## bare (101) surface of anatase TiO2, Cl atom (bonded to Si, and to Ti of the surface; one of 2 alike) of intact adsorbed SiHCl3, surface concentration Γ = 0.86 nm⁻²
r2SCAN+rVV10 results
remark: at best metastable, as a reacted form is lower
Cl–Si bond length: 2.05 angstrom
adsorbate–substrate bond distance d(Cl–Ti): 2.97 angstrom
height h above the top non-H atom of the adsorbate-free slab: 1.9 angstrom

## AlN(10-10) with one NH2 adsorbed at each top-layer Al site and one H at each top-layer N site, Cl atom (bonded to Si; accepting 2 H bonds from N; one of 2 alike) of intact adsorbed SiCl4, surface concentration Γ = 1.08 nm⁻²
r2SCAN+rVV10 results
Cl–Si bond length: 2.23 angstrom
shortest H-bond length H···A (accepted from N): 2.52 angstrom
height h above the top non-H atom of the adsorbate-free slab: 1.3 angstrom

## clean c-TaN(100) with a distorted structure, Cl atom (bonded to Si, and to Ta of the surface; one of 3 alike) of intact adsorbed SiHCl3, surface concentration Γ = 0.65 nm⁻²
r2SCAN+rVV10 results
remark: the thin slab distorts; the surface is metastable, as it has a lower form; partly dissociated, with a bond stretched by over 18%; at best metastable, as a reacted form is lower
Cl–Si bond length: 2.41 angstrom
adsorbate–substrate bond distance d(Cl–Ta): 2.52 angstrom
height h above the top non-H atom of the adsorbate-free slab: 1.9 angstrom

## bare Cu2O(111), Cl atom (bonded to Si, and to Cu of the surface) of intact adsorbed SiMe3Cl, coverage 0.81 per nm²
r2SCAN+rVV10 results
remark: another termination may be more stable; the surface is metastable, as it has a lower form; includes a rearrangement of the slab; at best metastable, as a reacted form is lower
Cl–Si bond length: 2.16 angstrom
adsorbate–substrate bond distance d(Cl–Cu): 2.21 angstrom
height h above the top non-H atom of the adsorbate-free slab: 1.6 angstrom